{"formula": "Zr-Mn-Fe compound Zr₂MnFe₃", "sg": "R-3m", "xc": "r²SCAN", "ratio of absorption cross-section to particle volume for a small sphere suspended in water at wavelengths of 400 to 700 nm [μm²/μm³]": 13, "ratio of absorption cross-section to particle volume for a small sphere suspended in water at wavelengths of 700 to 1350 nm [μm²/μm³]": 3.6}
{"formula": "Zr-Ni-Ir compound Zr₆NiIr₅", "sg": "Immm", "xc": "r²SCAN", "density of states at the Fermi level [per eV per atom]": 0.63}
{"formula": "zirconium carbide Zr₃₂C₃₁", "sg": "Pm-3m", "xc": "r²SCAN", "bulk modulus B [GPa]": 224}
{"formula": "Ca4GeI4", "sg": "C2/m", "xc": "r²SCAN+rVV10", "electron effective mass along the b axis [m_e]": 0.38, "electron effective mass at 5° from [10−1] [m_e]": 0.49, "electron m* at 20° relative to the a–b plane normal [m_e]": 0.68}
{"formula": "Hf2ZnP", "sg": "P21/m", "xc": "r²SCAN", "mean imaginary part of the interband dielectric function from 800 to 2500 nm": 24}
{"formula": "magnesium cadmium gallium sulfide MgCdGa₄S₈", "sg": "P-4", "xc": "r²SCAN", "V/N [Å³ per atom]": 22.6}
{"formula": "Sc-Rh-Sn compound ScRh₂Sn", "sg": "Fm-3m", "xc": "r²SCAN", "μ_0M [T]": 0.13, "spin polarization at the Fermi level [%]": 21}
{"formula": "holmium protactinium selenide HoPaSe₄", "sg": "C2/m", "xc": "r²SCAN+rVV10", "m_h* (5° from c*) [m_e]": 0.40, "effective mass of holes in the b direction [m_e]": 0.64, "effective mass of holes at 5° to the a-axis [m_e]": 2.0}